Crystal, Space group, Case, Functional, "Band-gap energy of the bands employed, from HSE06 with spin-orbit coupling (SOC) [eV]"
LaPN2, C2/c, -, r2SCAN's bands fitted to HSE06's (with spin-orbit coupling), 1.82
CuGePS, Pca21, "temperature: 600, bands: hse06, carriers: electrons, doping: 19", r2SCAN's bands fitted to HSE06's (with spin-orbit coupling), 1.26
Cu3VTe4 (copper vanadium telluride), P-43m, -, r2SCAN's bands fitted to HSE06's (with spin-orbit coupling), 1.14
ZrYO3, C2, -, r2SCAN's bands fitted to HSE06's (with spin-orbit coupling), 1.19
CuKSe, P63/mmc, -, r2SCAN's bands fitted to HSE06's (with spin-orbit coupling), 1.40
Sb2TeSe2, R-3m, -, r2SCAN's bands fitted to HSE06's (with spin-orbit coupling), 0.50
InLa3O6, Cmc21, -, r2SCAN's bands fitted to HSE06's (with spin-orbit coupling), 4.24
ilmenite-type VCuO3, R-3, -, r2SCAN's bands fitted to HSE06's (with spin-orbit coupling), 1.43
CuPt-ordered InGaP2, R3m, -, r2SCAN's bands fitted to HSE06's (with spin-orbit coupling), 1.64
SrNb8O14, Pbam, "temperature: 600, bands: hse06, carriers: electrons, doping: 19", r2SCAN's bands fitted to HSE06's (with spin-orbit coupling), 0.92
GaCsS2-mC16, C2/c, -, r2SCAN's bands fitted to HSE06's (with spin-orbit coupling), 4.41
AlAg2BSe4, I-4, -, r2SCAN's bands fitted to HSE06's (with spin-orbit coupling), 2.40
AlZnAsSe, R3m, -, r2SCAN's bands fitted to HSE06's (with spin-orbit coupling), 2.25
Bi2OS2, P4/nmm, -, r2SCAN's bands fitted to HSE06's (with spin-orbit coupling), 0.64
ZnSrBaP2, Cmc21, -, r2SCAN's bands fitted to HSE06's (with spin-orbit coupling), 1.28
InSe3, P1, -, r2SCAN's bands fitted to HSE06's (with spin-orbit coupling), 1.37
Ga4Bi2O9, P21212, "temperature: 900, bands: hse06, carriers: electrons, doping: 19", r2SCAN's bands fitted to HSE06's (with spin-orbit coupling), 4.03
Al2CuAgS4, I-4, "temperature: 600, bands: hse06, carriers: holes, doping: 19", r2SCAN's bands fitted to HSE06's (with spin-orbit coupling), 3.03
zinc-blende ZnTe, -, -, r2SCAN's bands fitted to HSE06's (with spin-orbit coupling), 2.02
Cu2SiS3, Cmc21, -, r2SCAN's bands fitted to HSE06's (with spin-orbit coupling), 2.38
HfH2S, P-3m1, "temperature: 600, bands: hse06, carriers: electrons, doping: 19", r2SCAN's bands fitted to HSE06's (with spin-orbit coupling), 1.57
SnK2Se3, P-1, -, r2SCAN's bands fitted to HSE06's (with spin-orbit coupling), 2.55
Cu2ZnSnS4 (copper zinc tin sulphide), Pmn21, "temperature: 600, bands: hse06, carriers: holes, doping: 19", r2SCAN's bands fitted to HSE06's (with spin-orbit coupling), 1.22
In2Zn3Se6, R3, -, r2SCAN's bands fitted to HSE06's (with spin-orbit coupling), 1.77